First-principles data

r2SCAN+rVV10 gives the band of the O-H stretch of weakly hydrogen-bonded OH bonded to Si (the higher in wavenumber of 2 such; 2 modes per cell) at the reacting site before the step O-HfCl3* + glycol → O-HfCl2(OCH2CH2OH)* + HCl (earlier: HfCl4 binds at O-H and loses Cl as HCl) on OH-terminated α-cristobalite SiO$_2$(101) with 4.9 single Si-OH groups per nm² (simulation cell of 1.6 nm²) (remark: such values missed their lab check in r2SCAN+rVV10) a min. harmonic freq. in the band of 3776 1/cm and a max. harmonic freq. in the band of 3783 1/cm.